β-Si3N4(0001) (NH2: 6.0 nm⁻², NH: 6.0 nm⁻²), band of the antisymmetric Si-N stretch of N bonded to Hf and two Si (one mode per cell) at the reacting site after the step N-H* + N-Hf(NH2)3* → (N)2Hf(NH2)2* + NH3 (earlier: HfCl4 binds at N-H and loses Cl as HCl, then NH3 replaces the grafted group's Cl with NH2, releasing HCl (three times)), cell covering 1.5 square nanometres
functional: r2SCAN+rVV10
remark: the product may have lower forms
average length of the bonds undergoing the stretching vibration: 1.674 Å
Cartesian interatomic force constant along the bond: 23.4 eV/Å²